| formula | symmetry | system | theory | remark | result |
|---|---|---|---|---|---|
| HfZrRuZn | I4/mmm, no. 139 | on the lattice of HfNbRuZn | PET-MAD-S 1.6 (machine-learned potential) | doubtful: it relaxed to a cell whose proportions differ from the given one's by over 8% | lowest ω$_{opt}$(Γ) (< 0 if imaginary) 95.03 cm-1 |
| MgSnO$_3$ | P2$_1$/m, no. 11 | -1.5% biaxial strain in the (001) plane | MACE-MPA-0+D3(BJ) (machine-learned potential) | - | lowest ω$_{opt}$(Γ) (< 0 if imaginary) 89.44 cm-1 |
| Sr$_2$MnO$_3$ | Immm, no. 71 | +1% uniaxial strain along [010] | DFT (r2SCAN) | - | lowest ω$_{opt}$(Γ) (< 0 if imaginary) 124.1 cm-1 |
| In$_6$WO$_{12}$ | R$\bar{3}$, no. 148 | -3.6% uniaxial strain along [0001], other dimensions held | DFT (PBEsol) | - | lowest ω$_{opt}$(Γ) (< 0 if imaginary) 88.65 cm-1; ⟨ε$_∞$⟩ 5.365; long-wavelength index of refraction (isotropic average) 2.316; refractive index difference n$_e$ − n$_o$ -0.089 |
| RaInO$_6$I | P312, no. 149 | - | PET-MAD-S 1.6 (machine-learned potential) | - | lowest ω$_{opt}$(Γ) (< 0 if imaginary) 80.33 cm-1 |
| Hf$_2$GaC | P6$_3$/mmc, no. 194 | - | hybrid DFT (HSE06) | - | lowest ω$_{opt}$(Γ) (< 0 if imaginary) 53.35 cm-1 |
| Ta6As5P | P-62m | - | hybrid DFT (HSE06) | - | lowest ω$_{opt}$(Γ) (< 0 if imaginary) 118.1 cm-1 |
| Pb$_3$GeO | Imma, no. 74 | - | MACE-MPA-0 (machine-learned potential) | - | lowest ω$_{opt}$(Γ) (< 0 if imaginary) -113.7 cm-1 |
| HgGa4P4Se | R3m | +1.5% biaxial strain in the (0001) plane, other dimensions held | PET-MAD-S 1.6 (machine-learned potential) | - | lowest ω$_{opt}$(Γ) (< 0 if imaginary) 26.13 cm-1 |
| YSH | P6$_3$/mmc, no. 194 | -1% biaxial strain in the (11-20) plane | DFT (r2SCAN) | - | lowest ω$_{opt}$(Γ) (< 0 if imaginary) 128.5 cm-1 |
| RuPt$_5$ | Cmmm, no. 65 | - | hybrid DFT (HSE06) | - | lowest ω$_{opt}$(Γ) (< 0 if imaginary) 95.48 cm-1 |
| In3Al2AsSb4 | R3m | -1.5% biaxial strain in the (0001) plane | SevenNet-l3i5 (machine-learned potential) | - | lowest ω$_{opt}$(Γ) (< 0 if imaginary) 22.49 cm-1 |
| PtCu$_2$ | Fm$\bar{3}$m, no. 225 | - | MACE-MPA-0 (machine-learned potential) | - | lowest ω$_{opt}$(Γ) (< 0 if imaginary) 141.2 cm-1 |
| Ti$_4$ZnAlN$_2$ | P$\bar{6}$m2, no. 187 | - | PET-OMat-S (machine-learned potential) | - | lowest ω$_{opt}$(Γ) (< 0 if imaginary) 87.31 cm-1 |
| BaZnAl$_3$ | I$\bar{4}$m2, no. 119 | - | PET-MAD-S 1.6 (machine-learned potential) | - | lowest ω$_{opt}$(Γ) (< 0 if imaginary) 66.40 cm-1 |
| InS | R$\bar{3}$m, no. 166 | - | r2SCAN+D3(BJ) | - | lowest ω$_{opt}$(Γ) (< 0 if imaginary) 47.90 cm-1 |
| LiMoOsAl | F$\bar{4}$3m, no. 216 | +2.4% biaxial strain in the (001) plane, other dimensions held | DFT (r2SCAN) | - | lowest ω$_{opt}$(Γ) (< 0 if imaginary) 158.7 cm-1 |
| ScZnPO | P4/nmm, no. 129 | - | DFT (PBEsol) | - | lowest ω$_{opt}$(Γ) (< 0 if imaginary) 34.86 cm-1 |
| N$_2$SeS$_2$O$_2$ | C2/c, no. 15 | at 0.5 GPa | HSE06+D3(BJ) | - | lowest ω$_{opt}$(Γ) (< 0 if imaginary) 35.97 cm-1 |
| BaZnO$_2$ | Cmcm, no. 63 | - | r2SCAN+D3(BJ)-ATM | - | lowest ω$_{opt}$(Γ) (< 0 if imaginary) 84.76 cm-1; ⟨ε$_∞$⟩ 4.129; long-wavelength index of refraction (isotropic average) 2.032 |
| Pt3SeS5 | P3m1 | - | r2SCAN+D3(BJ) | - | lowest ω$_{opt}$(Γ) (< 0 if imaginary) 27.81 cm-1 |
| RbY2InS4 | P-6m2 | -2% biaxial strain in the (11-20) plane | DFT (r2SCAN) | - | lowest ω$_{opt}$(Γ) (< 0 if imaginary) 41.44 cm-1; ⟨ε$_∞$⟩ 5.804; long-wavelength index of refraction (isotropic average) 2.409 |
| BeCu$_2$SnTe$_4$ | I$\bar{4}$, no. 82 | - | MACE-MPA-0 (machine-learned potential) | - | lowest ω$_{opt}$(Γ) (< 0 if imaginary) 59.61 cm-1 |
| Al4AsS3 | I4/mmm | +3.6% uniaxial strain along [001], other dimensions held | HSEsol | - | lowest ω$_{opt}$(Γ) (< 0 if imaginary) -111.1 cm-1 |